Within r2SCAN+U, CsK2UF8 (space group I4/mmm) is found to have a U 5f orbital occupancy per atom of 2.3, a barycentre of the filled part of the U 5f band referenced to the valence band edge Ev of -2.23 eV, a F 2p orbital occupancy per atom of 5.5 and a barycentre of the filled part of the F 2p band referenced to the valence band edge Ev of -3.29 eV.
Tl2RaS2 (space group R-3m) was studied in r2SCAN+rVV10, where its EFG Vzz (Tl) equals -3.97 ×10²¹ V/m², its quadrupole asymmetry parameter for thallium equals 0.00, its EFG Vzz (Ra) equals -7.21 ×10²¹ V/m², its quadrupole asymmetry parameter for radium equals 0.00, its EFG Vzz (S) equals -1.60 ×10²¹ V/m² and its quadrupole asymmetry parameter for sulfur equals 0.00.
Within r2SCAN meta-GGA, Li2CuHgCl6 (space group P1) is found to have an electron effective mass mn* (density of states) of 10 m0, a NC (300 K) of 8.1e+20 per cm³, a separation between the lowest conduction band and the next one of the same spin of 1.67 eV, a hole effective mass of 11 m0, a hole DOS mass mdh of 8.3 m0 and a 300 K effective density of valence-band states NV of 6e+20 per cm³.
Zr2Ni (space group Pnma) was studied in r2SCAN meta-GGA, where its ρ × λ (worst axis) equals 29.1 ×10⁻¹⁶ Ω m².